With DFT (r2SCAN), we obtain for H substituting for O (site 5 of 5) in BaTiO3 (C2221) (1 in 18) a ΔE_sub of 4.52 eV. Calculations on Al substituting for Hg (site 2 of 2) in Hg2SnSiAs4 (I-4) (1 in 8) with vdW-DF3-opt1 (remark: doubtful: it includes the strain energy of another functional's geometry) yield a ΔE_sub of -0.49 eV. Calculations on the C_P defect (site 1 of 4) in In2PAs (Cm, #8) (1 out of 8) with DFT (r2SCAN) yield a ΔE_sub of 3.42 eV. Calculations on As substituting for Se in KCuSe (P63/mmc) (1 in 8) with r2SCAN+D4 yield a ΔE_sub of 1.41 eV. With r2SCAN+D3(BJ), we obtain for the Cl_Se defect (site 2 of 5) in AlGa7Te3Se5 (P3m1, #156) (1 out of 15) a ΔE_sub of 1.34 eV. With PET-OMat-S+D3(BJ) (machine-learned potential), we obtain for Se substituting for Ge in stannite Cu2HgGeS4 (I-42m) (1 in 5) a ΔE_sub of 2.48 eV. Calculations on the Zn_Al defect in AlFe4Si3 (P4/mmm, #123) (1 out of 4) with MS-B86bl (remark: doubtful: it includes the strain energy of another functional's geometry) yield a ΔE_sub of 1.61 eV. With DFT-PBEsol, we obtain for the Au_Ga defect in α-Ga2O3 (R-3c, #167) (1 out of 16) a ΔE_sub of 6.62 eV. With DFT (r2SCAN), we obtain for the B_C defect in Sc8C3Se3O (R-3m, #166) (1 out of 6) a ΔE_sub of 1.20 eV. With DFT (r2SCAN), we obtain for the Co_Ge defect in hexagonal GeSb4Te7 (1 out of 4) (remark: doubtful: it includes the strain energy of another functional's geometry) a ΔE_sub of 0.67 eV. Calculations on the P_Se defect (site 2 of 3) in CdMg2Se3 (Cc, #9) (1 out of 18) with DFT (r2SCAN) yield a ΔE_sub of 2.98 eV. Calculations on the P_O defect (site 1 of 7) in TaY3O7 (P-1, #2) (1 out of 28) with DFT (r2SCAN) yield a ΔE_sub of 6.67 eV.